Computed values

Within r2SCAN with HSE06 band edges, beta-strontium cyanamide is found to have a p-type pinning level above the valence band edge of 1.20 eV and an n-type Fermi-level limit below the conduction band edge of -0.59 eV.

Within r2SCAN+rVV10 with HSE06 band edges, InS (indium monosulfide) [R3m, #160] is found to have a p-type pinning level above the valence band edge of 0.03 eV and an n-type Fermi-level limit below the conduction band edge of -0.63 eV.

CdAl4As4Se [R3m, #160] was studied in r2SCAN with HSE06 band edges, where its p-type pinning level above the valence band edge equals 0.49 eV and its n-type Fermi-level limit below the conduction band edge equals 0.46 eV.

Rb2CuTaSe4 (rubidium copper tantalum selenide) [Fddd, #70] was studied in r2SCAN+rVV10 with HSE06 band edges (remark: only lower bounds), where its p-type pinning level above the valence band edge equals -0.49 eV and its n-type Fermi-level limit below the conduction band edge equals 0.69 eV.

CaY2O4 (calcium yttrium oxide) [Cmcm, #63] was studied in r2SCAN with HSE06 band edges, where its p-type pinning level above the valence band edge equals 1.87 eV and its n-type Fermi-level limit below the conduction band edge equals -0.18 eV.

Within r2SCAN with HSE06 band edges, Bi6MgO8(SO4)2 [C2, #5] is found to have a p-type pinning level above the valence band edge of 1.32 eV.

Ga2TeS4 [I4/m] was studied in r2SCAN+rVV10 with HSE06 band edges, where its p-type pinning level above the valence band edge equals 0.38 eV and its n-type Fermi-level limit below the conduction band edge equals 1.32 eV.

Within r2SCAN with HSE06 band edges, BaMg3(CO3)4 [R32, #155] (remark: only lower bounds) is found to have a p-type pinning level above the valence band edge of 0.74 eV and an n-type Fermi-level limit below the conduction band edge of 3.04 eV.

Within r2SCAN+rVV10 with HSE06 band edges, BaAgSb (barium silver antimonide) [P6_3/mmc, #194] (remark: only lower bounds) is found to have a p-type pinning level above the valence band edge of -1.65 eV and an n-type Fermi-level limit below the conduction band edge of 0.11 eV.

Within r2SCAN+rVV10 with HSE06 band edges, MgZnSe2 [I-42d] is found to have a p-type pinning level above the valence band edge of -0.06 eV and an n-type Fermi-level limit below the conduction band edge of -0.01 eV.

Within r2SCAN with HSE06 band edges, takedaite (calcium orthoborate) (remark: only lower bounds) is found to have a p-type pinning level above the valence band edge of 0.60 eV and an n-type Fermi-level limit below the conduction band edge of 1.26 eV.

RbZn4(BO3)3 [P2/c, #13] was studied in r2SCAN with HSE06 band edges (remark: only lower bounds), where its p-type pinning level above the valence band edge equals 0.79 eV and its n-type Fermi-level limit below the conduction band edge equals 0.22 eV.

MgMoTeO6 (magnesium telluromolybdate) [P2_12_12, #18] was studied in r2SCAN+rVV10 with HSE06 band edges, where its p-type pinning level above the valence band edge equals 1.32 eV and its n-type Fermi-level limit below the conduction band edge equals 0.80 eV.

ordered CuGa0.5Al0.5Se2 [I-42m, #121] was studied in r2SCAN with HSE06 band edges, where its p-type pinning level above the valence band edge equals -0.34 eV and its n-type Fermi-level limit below the conduction band edge equals 0.46 eV.

Within r2SCAN+rVV10 with HSE06 band edges, GeP2 (germanium diphosphide) [Pbam, #55] is found to have a p-type pinning level above the valence band edge of 0.42 eV and an n-type Fermi-level limit below the conduction band edge of 0.34 eV.

Within r2SCAN+rVV10 with HSE06 band edges, ScInTe3 [Cmc21] is found to have a p-type pinning level above the valence band edge of -0.22 eV and an n-type Fermi-level limit below the conduction band edge of 0.02 eV.